DFT results

| Formula | Case | Method | Mean Z*⊥(Al), perpendicular to c [e] | Mean Z*∥(Al), parallel to c [e] | Mean Z*⊥(Gd), perpendicular to c [e] | Mean Z*∥(Gd), parallel to c [e] | Mean Z*⊥(Sc), perpendicular to c [e] | Mean Z*∥(Sc), parallel to c [e] |
|---|---|---|---|---|---|---|---|---|
| gadolinium-doped wurtzite Al0.75Sc0.25N (8.33% of cation sites) | stress-free, one quasi-random Al32Sc12Gd4N48 cell | r2SCAN+rVV10 | 2.64 | 2.74 | 3.18 | 3.34 | 3.03 | 3.30 |